Computed values

4H-SiC [P63mc], vacancy of C next to interstitial H, 4H polytype, charge +1, on the C site with 4 Si at 1.89 Å by r2SCAN meta-GGA (remark: such values missed their lab check) => initial-state ΔEB(C 1s) w.r.t. perfect crystal (avg. of 2 atoms at r = 2.8 Å from defect center, lower-valued of 2 site types at this r) 0.39 eV, initial-state C 1s core-level binding energy shift relative to the pristine crystal, averaged over 2 atoms at 2.8 Å from the defect center (higher value of 2 inequivalent site types at that distance) 0.62 eV, initial-state ΔEB(C 1s) w.r.t. perfect crystal (avg. of 2 atoms at r = 3.0 Å from defect center, lower-valued of 2 site types at this r) 0.74 eV, initial-state C 1s core-level shift (CLS, binding-energy scale) from pristine bulk for one atom in the shell 3.0 Å from the defect center, higher in value of the shell's 2 site classes 0.81 eV, initial-state C 1s BE shift vs. pristine bulk (one atom, 3.1 Å from defect center) 0.82 eV, initial-state C 1s BE shift vs. pristine bulk (one atom, 3.5 Å from defect center) 0.43 eV